Simulation summary

scheelite lithium lutetium fluoride was studied in PBEsol, Reuss's bound at 300 K, on the crystal relaxed again in that, where its bulk modulus equals 82 GPa. Experiment gives it a bulk modulus of 85 GPa (tetragonal I4_1/a, Birch-Murnaghan fit to experimental P-V data).